First-principles data

We ran hybrid DFT (HSE06) on Be$_{2}$FrBO$_{3}$F$_{2}$ in R32, rhombohedral and found that its calculated E$_{gap}$ is 7.15 eV.
We ran optB88-vdW on CsAuCaTe2 in Cmme and found that its electron band mass is 0.63 mₑ.
When GdCuO$_{2}$ (gadolinium copper oxide) in P6$_{3}$/mmc, hexagonal (-2% (0001) biaxial strain) is calculated with rigid-ion Morse (force field) (remark: doubtful: it relaxed to a cell whose proportions differ from the given one's by over 8%), the E$_{strain}$ is 6.206 meV atom⁻¹ and the average of the two in-plane principal stresses (tension taken as positive) is -3.248 GPa.
We ran PBEsol+U on MoFr$_{2}$OI$_{5}$ in I4mm, tetragonal (-1.5% [110] uniaxial strain) (remark: not the ground state) and found that its net magnetic moment μ is 0.11 Bohr magnetons per atom.
We ran DFT (PBEsol) on La$_{5}$YO$_{9}$ (lanthanum yttrium oxide) in P3m1, trigonal and found that its lowest optical-branch frequency at the BZ center (negative for an imaginary mode) is 51.45 1/cm, its direction-averaged optical dielectric constant is 4.841, its directionally averaged lattice thermal conductivity κ$_{L}$ at room temperature is 2.412 W/(m·K), its 300 K lattice thermal conductivity (LTC) transverse to the c axis is 2.538 W/(m·K), its lattice thermal conductivity in the c direction at room temperature is 2.161 W/(m·K) and its average κ$_{L}$ at room temperature (isotopically pure) is 2.413 W/(m·K).
We ran DFT (r2SCAN) on the Ti-Ta-Mg compound TiTaMg$_{2}$ in P4/mmm, tetragonal (at the lattice parameters of TiTaIn$_{2}$) and found that its density of states N(E) averaged over approximately E$_{F}$ ± 0.2 eV is 0.720 states/eV per atom, its average band velocity magnitude at E$_{F}$ is 3.693 10⁵ m/s, its spin polarization P close to the Fermi level is 0.70 % and its largest local magnetic moment (spin contribution) is 1.067 μ_B.
We ran SG4 on CdSb$_{2}$ (cadmium antimonide) in I4$_{1}$22, tetragonal and found that its lowest optical-branch frequency at the BZ center (negative for an imaginary mode) is 27.44 1/cm.
We ran hybrid DFT (HSE06) on SrPb$_{3}$S$_{4}$ (strontium lead sulfide) in R-3m, rhombohedral (+0.5% [1-100] uniaxial strain) and found that its calculated E$_{gap}$ is 1.46 eV.
We ran DFT (r2SCAN) on Sc2HfIr2 in P-3m1 and found that its phonon resistivity ρ$_{ph}$ perpendicular to c at room temperature is 16.52 μΩ-cm, its phonon resistivity ρ$_{ph}$ parallel to c at room temperature is 14.71 μΩ-cm, its electron-phonon coupling constant λ is 0.280 and its mean free path of electrons at room temperature is 9.502 nm.
When KSiH$_{3}$ in P2$_{1}$/m, monoclinic is calculated with DFT (LDA), the formation enthalpy is -0.23 eV atom⁻¹.
When HfLiNO in P-6m2, hexagonal is calculated with SCAN, the atomic volume is 11.8 A^3/atom.
We ran DFT (PBEsol) on RbBaSrO6Cl in R3m (remark: doubtful) and found that its harmonic mean of the directional hole effective masses is 2.586 mₑ.